Relaxed structures from a DFT study of gaseous Mo(CO)4(py); name: tetracarbonyl(pyridine)molybdenum

They can include metastable forms and fragments. An ion may have rearranged or come apart. Learned potentials proposed many of the starting structures.

The neutral form of Mo(CO)4(py) (9 C, 5 H, 1 Mo, 1 N and 4 O atoms, singlet), relaxed in ωB97X-D3(BJ):
20
pbc="F F F"
Mo -0.883 0.607 -1.452
C -1.766 1.213 -3.105
O -2.285 1.573 -4.071
C -2.056 -1.061 -1.544
O -2.806 -1.926 -1.6
C 0.069 2.415 -1.396
O 0.495 3.479 -1.37
C -2.303 1.436 -0.462
O -3.155 1.926 0.151
C -0.127 -0.931 1.227
C 0.637 -1.496 2.243
C 2.024 -1.358 2.199
C 2.591 -0.651 1.14
C 1.749 -0.106 0.175
N 0.416 -0.247 0.209
H -1.216 -1.018 1.217
H 0.144 -2.036 3.054
H 2.653 -1.792 2.981
H 3.67 -0.508 1.061
H 2.151 0.479 -0.656

The cation of Mo(CO)4(py) (9 C, 5 H, 1 Mo, 1 N and 4 O atoms, charge +1, doublet), relaxed in ωB97X-D3(BJ):
20
pbc="F F F"
Mo -1.274 0.718 -1.031
C -2.774 1.61 -2.153
O -3.589 2.092 -2.774
C -2.488 -0.982 -0.823
O -3.146 -1.899 -0.753
C -0.452 0.138 -2.741
O 0.045 -0.179 -3.715
C -0.078 2.392 -1.258
O 0.589 3.289 -1.443
C -0.27 -0.586 1.595
C 0.582 -1.068 2.578
C 1.957 -1.065 2.333
C 2.423 -0.568 1.116
C 1.505 -0.086 0.193
N 0.177 -0.095 0.422
H -1.353 -0.591 1.746
H 0.17 -1.449 3.515
H 2.655 -1.447 3.082
H 3.489 -0.547 0.88
H 1.832 0.323 -0.766

The anion of Mo(CO)4(py) (9 C, 5 H, 1 Mo, 1 N and 4 O atoms, charge -1, doublet), relaxed in ωB97X-D3(BJ):
20
pbc="F F F"
Mo -0.953 0.636 -1.455
C -1.959 1.29 -2.999
O -2.571 1.694 -3.908
C -1.959 -1.114 -1.574
O -2.58 -2.101 -1.636
C 0.256 2.255 -1.605
O 0.909 3.219 -1.689
C -2.238 1.478 -0.302
O -3.036 1.99 0.386
C -0.159 -0.998 1.137
C 0.589 -1.555 2.169
C 1.964 -1.312 2.224
C 2.524 -0.514 1.224
C 1.704 -0.009 0.22
N 0.379 -0.238 0.164
H -1.238 -1.146 1.069
H 0.089 -2.168 2.924
H 2.58 -1.73 3.026
H 3.592 -0.283 1.211
H 2.107 0.607 -0.586

The neutral form of Mo(CO)3(py) (8 C, 5 H, 1 Mo, 1 N and 3 O atoms, singlet), relaxed in ωB97X-D3(BJ):
18
pbc="F F F"
Mo -0.528 1.918 0.121
C -1.101 3.788 0.183
O -1.422 4.899 0.223
C 0.25 2.21 1.829
O 0.751 2.375 2.867
C 1.117 2.555 -0.601
O 2.133 2.936 -1.014
C -0.837 -0.929 -1.171
C -0.718 -2.296 -1.393
C 0.016 -3.055 -0.481
C 0.598 -2.413 0.612
C 0.424 -1.041 0.758
N -0.282 -0.31 -0.118
H -1.396 -0.297 -1.87
H -1.188 -2.751 -2.267
H 0.136 -4.132 -0.623
H 1.185 -2.965 1.35
H 0.862 -0.49 1.594

The cation of Mo(CO)3(py) (8 C, 5 H, 1 Mo, 1 N and 3 O atoms, charge +1, doublet), relaxed in ωB97X-D3(BJ):
18
pbc="F F F"
Mo -0.287 1.84 0.596
C -0.624 3.795 1.227
O -0.798 4.867 1.544
C 1.457 2.394 -0.089
O 2.457 2.711 -0.539
C -0.824 2.371 -1.203
O -1.088 2.671 -2.273
C 0.416 -0.842 -0.89
C 0.497 -2.216 -1.067
C 0.03 -3.056 -0.054
C -0.506 -2.491 1.105
C -0.552 -1.108 1.204
N -0.101 -0.295 0.227
H 0.768 -0.145 -1.653
H 0.923 -2.618 -1.988
H 0.082 -4.142 -0.167
H -0.884 -3.11 1.922
H -0.965 -0.627 2.099

The anion of Mo(CO)3(py) (8 C, 5 H, 1 Mo, 1 N and 3 O atoms, charge -1, doublet), relaxed in ωB97X-D3(BJ):
18
pbc="F F F"
Mo -1.013 1.31 0.703
C -1.668 3.002 0.073
O -2.044 4.036 -0.328
C -0.085 2.321 2.01
O 0.479 2.953 2.819
C -2.504 1.401 1.911
O -3.405 1.433 2.659
C -0.458 -1.028 -1.081
C 0.132 -2.074 -1.741
C 1.486 -2.425 -1.468
C 2.154 -1.63 -0.49
C 1.509 -0.596 0.137
N 0.188 -0.247 -0.124
H -1.502 -0.756 -1.289
H -0.456 -2.632 -2.477
H 1.982 -3.253 -1.979
H 3.196 -1.834 -0.223
H 2.009 0.021 0.888
